crystal & symmetry & system & theory & result \\
\hline
Ba3Sn2 & P43212 & uniaxial [001] strain of -1% & r²SCAN & strain energy 0.683 meV/atom; uniaxial stress (tension positive) -0.479 GPa \\
NaLiB2O4 & C2 & - & PBE & density 2.950 g/cm3; mean nearest-neighbor separation 1.658 angstrom; cell length a 6.338 angstrom; b-axis lattice constant 19.43 angstrom; c lattice constant 4.476 angstrom; angle β between the conventional lattice vectors a and c 134.9 degrees \\